Computed values

Task: estimate the r2SCAN result for MnAs2O6 (P-31m, No. 162) (remark: with a gain too small to trust).
Answer: turn angle per unit length of the magnetic spiral 520 ° per nm, spin-spiral period length 2π/q 7 Å and canting angle from collinear alignment of the spin spiral's closest spins that rotate relative to each other 68 deg

Task: estimate the r2SCAN result for zircon GdVO4.
Answer: turn angle per unit length of the magnetic spiral 0 ° per nm and canting angle from collinear alignment of the spin spiral's closest spins that rotate relative to each other 0.00 deg